{"formula": "tantalum as an impurity at the Σ = 11 (113) symmetrical tilt boundary about [1-10] in b.c.c. molybdenum", "case": "on Mo sites, solute coverage 1.01 atoms/nm²", "xc": "PBEsol + Landauer transport", "remark": "the same calculation in r2SCAN missed its lab check on pure metals' clean boundaries; may not be converged", "specific resistance added to the clean boundary's [fΩ m²]": -0.008, "specific resistance [fΩ m²]": 0.808, "mean electron reflection probability [%]": 50.5, "Landauer conductance per area [×10¹⁵ S/m²]": 0.6242}